When SnGa2ZnN4 (Pmm2) is calculated with HSE06 (remark: doubtful), the m_h* (harmonic average over directions) is 0.792 m0.

When InPdRuLi (F-43m) is calculated with TASK, the electronic DOS in a window of about ±0.2 eV centered on the Fermi energy is 0.700 states/eV per atom and the Fermi-surface average of v_F is 4.781 10⁵ m/s.

When Tl2HSBr (P21/m) (+2% uniaxial strain along [100], other dimensions held) is calculated with r²SCAN, the wavenumber of the lowest-lying optical phonon at the Brillouin zone centre (negative if imaginary) is 22.29 cm-1, the mean clamped-ion dielectric constant is 5.480 and the n_∞ (orientational average) is 2.341.

When TaS2 (R-3m) (+4.5% shear strain between [11-20] and [1-100]) is calculated with LDA, the electronic DOS in a window of about ±0.2 eV centered on the Fermi energy is 0.521 states/eV per atom and the Fermi-surface average of v_F is 5.186 10⁵ m/s.